Computed values

Fd-3m Ge with [Se_Ge] = 1.4×10²¹ cm⁻³ (3.12% of lattice sites), ordered array of charge-neutral dopants, undoped r2SCAN cell parameters, dopant point group -43m | DFT (r2SCAN) (remark: not checked against measurements) | mean nearest-neighbor distance of Se: 2.617 Å | displacement of Se from the lattice site: 0.00 Å | mean nearest-neighbor distance of the replaced atom in the undoped host: 2.458 Å